## MgThI2Br4 (C2/m)
r²SCAN+rVV10 results
remark: doubtful: it includes the strain energy of another functional's geometry
energy of mixing from MgThI6 and MgThBr6 in the P-31m structure: 3.820 meV/atom